Task: estimate the DFT (PBE) result for ordered Ga0.5Al0.5B2N3 [No. 156].
Answer: cell length a 2.769 Å and cell parameter along the c axis 13.82 Å